Computed values

pristine Rh(111), O atom (in C4H10AlO; bonded to C and Al, and to Rh of the surface) of reacted AlMe2(OiPr) (split into C4H10AlO (on Rh) and CH3 (on Rh)), adsorbate coverage of 1.01 per nm²
functional: PBEsol ΔSCF on r²SCAN+rVV10 geometries
remark: not checked against measurements; other products may be lower
core-level O 1s binding-energy shift (relative to O bonded to C and Al in gaseous AlMe2(OiPr), after adding the adsorbate-free surface's work function): -0.57 eV

low-density a-InGaZnO4 model with ρ = 5.53 g·cm⁻³, O atom (bonded to 2 In and 1 Ga at 1.86 to 2.15 Å), defect-free quenched configuration #3
functional: HSE06 on r²SCAN geometries
remark: such values missed their lab check; a learned potential made the glass; the sign means little, as η is near 1
electric quadrupole coupling constant C_Q of the O-17 nucleus: 5.33 MHz

MoO(CH2CHCH2)* dissociation to Mo(CH2CHCH2)* + O* at the (321) surface of molybdenum
functional: rev-vdW-DF2
Mo–O distance in the transition state, breaking bond: 2.44 Å
transition-state imaginary-mode wavenumber with immobile slab atoms, sign dropped: 29 cm-1
Q_ads^TS (Bader, net): -1.86 e
zero-point energy correction to the forward activation energy: -0.05 eV

aqueous cleavage of the Al-O bond of [Al(OH)(H2O)4-OH2]²⁺ by water, neat H₂O, water-exchange pathway, 3 added explicit H₂O
functional: PBE0-D3(BJ)/SMD//B3LYP-D4
remark: this method missed its lab check; continuum solvation is poor at so high a charge
ΔG(separated reactants → reactant complex) at 25 °C: -29.6 kJ/mol
ΔGTS relative to the free reactants for Al–O bond scission at 25 °C: 2.6 kJ/mol
ΔGPC relative to isolated reactants (T = 25 °C): -31.2 kJ/mol

a-HfO2-coated a-Al2O3, Hf atom (bonded to 6 O at 2.02 to 2.54 Å; 2.1 Å from the defect's centre; 4.7 Å into the amorphous HfO2 from the interface) at an O vacancy (charge +1; spin moment 1 μB; 3.1 Å into the amorphous HfO2 from the interface) in a stack
functional: HSE06 ΔSCF
remark: atoms' shifts narrowly missed their lab check; one small model of the interface; the mean of any spin-split line; includes a move of the unpaired electrons, which photoemission may not show; the frozen core made Hf's shifts 21% too large in test molecules
Hf 4f binding energy shift relative to the average inside the defect-free amorphous HfO2: 0.20 eV

amorphous In-Ga-Zn oxide (In:Ga:Zn = 3:1:2), In atom (neighbours O at 2.12, 2.14, 2.14, 2.14, 2.33 and 2.41 Å; nearest metal In at 3.20 Å; 3.32 Å from the defect) at interstitial H (charge 0; as H on metal; nearest metals Zn at 1.9 Å, In at 2.1 Å, In at 2.4 Å, Zn at 2.8 Å and In at 3.3 Å)
functional: HSE06 on r²SCAN geometries
remark: a learned potential made the glass; the structure isn't a minimum in HSE06; this form is never the stable one in HSE06
s-orbital spin population in the atom's PAW sphere: -0.002 electrons
p contribution to the atom's net spin in its projector augmented-wave (PAW) sphere: -0.001 electrons
spin-up minus spin-down d occupation in the atom's PAW sphere: 0.000 electrons

In-Ga-Zn oxide (amorphous, 2:2:1 metal atomic ratio), In atom (bonded to 6 O at 2.10 to 2.33 Å), defect-free quenched configuration #3
functional: LAK on r²SCAN geometries
remark: such values missed their lab check, which had only other elements; a learned potential made the glass
¹¹⁵In quadrupolar coupling constant C_Q: -151 MHz

missing O atom at the 180° domain boundary on (100) in tetragonal PbTiO3, pseudomorphic to SrTiO3, q = +2, defect coordinates (0, 0.5, 0.5) referred to the non-polar parent structure, defect coverage of one per 65 Å² of wall, planar wall displacement
functional: r²SCAN on r²SCAN+rVV10 geometries
remark: not checked against measurements
energy barrier for moving the defect-free domain wall over the same wall area: 0.331 eV

a-HfO2/ML-WSe2, W atom (bonded to 5 Se at 2.49 to 2.53 Å and 2 W at 3.09 to 3.11 Å; 2.5 Å from the defect's centre; 3.1 Å into the monolayer WSe2 from the interface) at a Se vacancy (charge 0; 1.6 Å into the monolayer WSe2 from the interface) in a stack
functional: PBEsol ΔSCF on HSE06+D3(BJ) geometries
remark: atoms' shifts narrowly missed their lab check; one small model of the interface
core-level W 4f binding-energy shift (relative to the mean line inside the monolayer WSe2 without the defect): 0.07 eV
initial-state part of the W 4f shift (relative to the mean line inside the monolayer WSe2 without the defect): 0.13 eV
final-state (screening) part of the W 4f shift (relative to the mean line inside the monolayer WSe2 without the defect): -0.06 eV

wurtzite AlN co-doped with Ca (8.33% of cation sites) and Zr (8.33% of cation sites), (0001) thin film under +1% biaxial strain, one quasirandom Al40Ca4Zr4N48 supercell, monodomain state
functional: DFT-r2SCAN
remark: not checked against measurements
elastic tensor component C11: 314 GPa
elastic tensor component C12: 126 GPa
elastic tensor component C13: 112 GPa
elastic tensor component C33: 266 GPa
elastic tensor component C44: 104 GPa

CH3C(C)C(CH)CH3* dissociation to CH3C(C)C(C)CH3* + H* at the (0001) surface of ruthenium
functional: harmonic transition-state theory on r²SCAN+rVV10//rev-vdW-DF2
remark: the same calculation in rev-vdW-DF2 missed its lab check on barriers
decadic logarithm of the forward rate coefficient in s⁻¹ at 200 °C: 10.9
decadic logarithm of the forward rate coefficient in s⁻¹ at 300 °C: 11.3
decadic logarithm of the forward rate coefficient in s⁻¹ at 400 °C: 11.6
log10 of the reverse reaction rate per site in s⁻¹ at unit coverages and 300 °C: 8.0

gas-phase dissociative electron attachment e⁻ + Hdmap → (CH3)2NCH2C(CH3)OH⁻ + H, parent molecule: 1-dimethylamino-2-propanol
functional: PBE0-D3(BJ)//ωB97X-D3(BJ)
remark: not checked against measurements
0 K thermochemical limit for the reaction: 3.93 eV

reconstruction of the F-bearing fluorinated (10-10) face of hexagonal wurtzite ZnO, with 4.5 O removed per nm² and 2 F put in place of each, 1.34 nm² surface cell
functional: r²SCAN+rVV10
remark: a rebuilt layer, which a real surface needn't reach
mean net atomic charge (Bader) of added F with 2 Zn neighbours: -0.75 e
mean F-Zn bond distance for added F coordinated to 2 Zn: 1.925 Å

amorphous In-Ga-Zn oxide (In:Ga:Zn = 1:2:1), O atom (neighbours Ga at 1.82 Å (which has 4 O), Ga at 1.89 Å (5 O), In at 2.09 Å (5 O); 2.66 Å from the defect) at an O vacancy (charge 0; the missing O was bonded to 1 In, 2 Ga and 1 Zn; nearest metals Ga at 1.6 Å, In at 1.7 Å, Ga at 2.5 Å, Zn at 2.6 Å and In at 3.8 Å), 1 eV broadening, energy scale calibrated to ZnO's measured peak
functional: r²SCAN with half a core hole
remark: such values missed their lab check; a learned potential made the glass
O K-edge XANES onset energy at σ = 0.25 Mb: 532.33 eV
centroid energy of the O K-edge absorption spectrum between 528 and 548 eV: 539.20 eV
O K-edge XANES peak energy (peak 1 of 3): 534.5 eV
O K-edge NEXAFS peak energy (2nd peak out of 3): 538.0 eV
energy of the 3rd of 3 absorption maxima at the oxygen K edge: 540.0 eV

P21/c ZrO2 with 6.25% of the cations replaced by Sb, charge-balanced by O vacancies at 1.56% site concentration, σ = 0, single SQS configuration, Zr30Sb2O63
functional: DFT (LDA)
remark: not checked against measurements
shortest pseudocubic lattice parameter: 5.095 Å
bpc (apc ≤ bpc ≤ cpc): 5.202 Å
longest pseudocubic lattice parameter: 5.252 Å

bare GaN(10-10), etch step CH3Cl(g) → CH3 (on 1 N) + Cl (on 1 Ga) (CH3Cl breaking its C-Cl bond), 0.99 nm² cell
functional: HSE06-D3(BJ)//r²SCAN+rVV10
calculated band gap of the thin slab before the reaction step, including surface states: 2.82 eV
slab HOMO energy vs. vacuum before the reaction step: -6.32 eV
pre-reaction lowest unoccupied energy level of the slab with respect to vacuum: -3.50 eV
calculated electronic gap of the thin slab model at the TS geometry, counting surface states: 2.71 eV
calculated band gap of the thin slab with adsorbed products, including surface states: 2.62 eV

V_O–2H complex near the interface of a-HfO2 on a-InGaZnO4, at a depth of 0.8 Å in amorphous InGaZnO4 from interface 1
functional: DFT-r2SCAN
remark: one site in one model; a nearby site is lower; a lower state of another sort isn't counted; includes a wider rearrangement of the stack; a lower structure may be missing; the passivant doesn't stay bonded at the defect; not checked against measurements
total binding energy with respect to 2 isolated H atoms (positive = stable), Fermi level at the a-InGaZnO4 valence band edge: 9.30 eV
−ΔE for the capture of 2 free H atoms, EF at midgap of a-InGaZnO4: 7.79 eV
total detachment energy of 2 H to free atoms, Fermi level at the conduction band edge of amorphous InGaZnO4: 6.28 eV

polar orthorhombic Hf0.5Zr0.5O2 (space group 29) with cation-site La at 6.25% and compensating O vacancies on 1.56% of the O sublattice, (001) film, εxx = εyy = -2%, single SQS cell (Hf15Zr15La2O63)
functional: r²SCAN+rVV10
effective CN of La: 6.6
average first-shell bond length of La: 2.387 Å
effective CN of Hf: 6.7
average first-shell bond length of Hf: 2.118 Å
effective CN of Zr: 6.6
average first-shell bond length of Zr: 2.126 Å

YAG (yttrium aluminium garnet), B substitutional on O
functional: DD-RSH-CAM
ZPL for capture of a valence-band hole (initial charge state +2): 5.36 eV
Franck–Condon relaxation energy on hole trapping by the +2 charge state: 1.87 eV
Eem (radiative h⁺ capture, initial charge +2): 3.49 eV
FWHM at room temperature of the luminescence from hole capture by a centre of charge +2: 0.98 eV

pair of neutral Pd and Ag atoms in vacuum, lowest state found, E(AB) − E(A) − E(B)
functional: scalar-relativistic PBE0
remark: not checked against measurements
interatomic potential at 0.35 Å: 8483.8 eV
interatomic potential at 0.4 Å: 5819.9 eV
interatomic potential at 0.45 Å: 4170.6 eV
interatomic potential at 0.5 Å: 3089.0 eV
interatomic potential at 0.6 Å: 1762.0 eV
interatomic potential at 0.7 Å: 1006.6 eV

nucleophilic attack by F⁻(aq) on the SiON model cluster Si(NH2)3-OSiH3 with rupture of the Si–O bond, 3 added explicit waters, c(etchant) = 1 mol/L, along the associative path
functional: PBE0-D3(BJ)/SMD//B3LYP-D4
remark: this method missed its lab check; the change with temperature is unreliable
common logarithm of the transition-state theory (TST) rate per bond per second in 1 molar etchant at 80 °C: 1.0

SiF3N(CH3)2* dissociation to SiF2N(CH3)2* + F* on Si-terminated RhSi(011), a MnP-type structure indexed with b < a < c
functional: r²SCAN+rVV10//rev-vdW-DF2
remark: not checked against measurements
reaction energy at infinite separation of the adsorbed species: -1.42 eV

hydroxylated m-ZrO2(-111) surface (4.5 bridging OH/nm²), reaction Ru(chd)(CO)3 → RuC9H8O3* (in which its C bonds to the surface's O; Ru(chd)(CO)3 = tricarbonyl(1,3-cyclohexadiene)ruthenium), 1.33 nm² supercell, gas pressure 10 Pa
functional: transition-state theory on rev-vdW-DF2//r²SCAN+rVV10
remark: this method missed its lab check on sticking probabilities; the product can fall back, so it assumes a further step that takes 1 s; with estimated vibrations
log10 of net reaction events per site per second at 150 °C, disregarding competing reactions: -14.2
log10 of net reaction events per site per second at 250 °C, disregarding competing reactions: -14.6
log10 of net reaction events per site per second at 350 °C, disregarding competing reactions: -14.9
log10 of net reaction events per site per second at 450 °C, disregarding competing reactions: -15.1

dried non-crystalline SiO2 with strained, surface-exposed Si and free OH at an areal density of 1.4 nm⁻², surface Si atom (bonded to 3 O, and to N of the adsorbate; 0.9 Å below the adsorbate-free surface's top heavy atom) beside reacted Zr(NEtMe)4 (split into C9H24N3Zr (on O and Si) and C3H8N (on Si)), adsorbate coverage of 0.69 per nm²
functional: r²SCAN ΔSCF on r²SCAN+rVV10 geometries
remark: its lab check passed, but had no case like this; one small patch, and a learned potential made the glass; the surface is metastable, as it has a lower form; other products may be lower
Si 2p3/2 XPS peak position on a binding-energy scale zeroed at the adsorbate-free surface's vacuum level and calibrated with one measured line: 107.07 eV
Si 2p3/2 chemical shift referenced to the substrate's own Si 2p3/2 line: -1.74 eV
Si 2p3/2 XPS shift due to initial-state effects, measured from the substrate's own peak: -1.43 eV
Si 2p3/2 XPS shift due to final-state effects, measured from the substrate's own peak: -0.31 eV

gallium monoarsenide (#216), substitutional Fe on the Ga site at the (111) intrinsic stacking fault, q = 0
functional: HSE06 on r²SCAN geometries (VASP)
remark: not checked against measurements
segregation energy at the site closest to the fault plane (negative = bound): -0.034 eV

clean tungsten (110) versus OH-terminated amorphous TiO2 (4.1 OH/nm²), initial uptake of tetrakis(dimethylamido)hafnium after the inhibitor trimethoxy(propyl)silane (100 Pa; a full layer wherever it stays), gas-phase precursor at a pressure of 10 Pa
functional: transition-state theory on r²SCAN+rVV10 (no better than guessing on published processes)
remark: this method missed its lab check on sticking probabilities; first steps on ideal surfaces, not a film's selectivity; one patch of a glass that a learned potential made; this approach missed its lab check on selectivity; uptake on TiO2 is rough
decadic logarithm of the uptake rate ratio r(W(110))/r(TiO2) at 150 °C: -6.7

gallium(III) antimonide (#216), H interstitial at the (111) ISF, q = +1
functional: DFT-r2SCAN
remark: not checked against measurements
minimum segregation energy over sites in the planar fault, for the side of the polar fault on which the defect has the lower energy, negative if bound to the fault: -0.040 eV

the reaction HCN* → CN* + H* on Al-terminated RuAl(100)
functional: optB88-vdW//rev-vdW-DF2
remark: the same calculation in rev-vdW-DF2 missed its lab check; the saddle has no imaginary mode on a rigid slab
forward activation barrier from the adsorbed reactant: 0.98 eV
apparent activation barrier, referenced to the gas-phase reactant: -0.52 eV

gaseous SeO2Cl2, name: dichlorodioxoselenium
functional: ωB97M-V//ωB97X-D3(BJ)
electron affinity E(optimized neutral) − E(optimized anion): 3.60 eV

aqueous cleavage of the Ge-O bond of Ge(OH)3-OSiH3 (a cluster model of SiGe's oxide) by two HF, 3 more waters included explicitly, 1 mol dm⁻³ etchant with its components already associated, proceeds associatively
functional: r²SCAN-D4/SMD//B3LYP-D4
remark: this method missed its lab check
ΔG(separated reactants → adduct IM3) at 25 °C: 3.8 kJ/mol
ΔG(isolated reactants → H-transfer TS4) at 25 °C: 14.3 kJ/mol
Gibbs free energy of the fourth intermediate (adduct) relative to the separated reactants at 25 °C: 12.2 kJ/mol
Gibbs energy change from the separated reactants to the fifth transition state (Ge–O bond rupture) at 25 °C: 21.9 kJ/mol
ΔGPC relative to isolated reactants (T = 25 °C): -5.1 kJ/mol

perovskite-phase BaTiO3 with Ca occupying 1 of the Ba sites in 8 formula units, zero applied stress
functional: HSE06 on r²SCAN+rVV10 geometries
remark: not checked against measurements
E_form from 0.875 perovskite-type BaTiO3 and 0.125 perovskite-type CaTiO3: 58 meV per formula unit

free-standing HfO2 slab (parent phase: monoclinic P21/c, orientation: (001), cation layers: 6), under +3% biaxial strain, clean surfaces
functional: HSE06 on r²SCAN+rVV10 geometries
remark: not checked against measurements
surface energy (mean of both faces, relative to the equally strained crystal): 1.56 J/m^2
ΔE vs. unstrained bulk m-phase (P21/c): 536.2 meV per cation
excess energy of the equally strained parent bulk over the zero-strain bulk monoclinic polymorph (P21/c): 82.6 meV per cation
absolute difference in E_vac between the top and bottom surfaces: 0.00 eV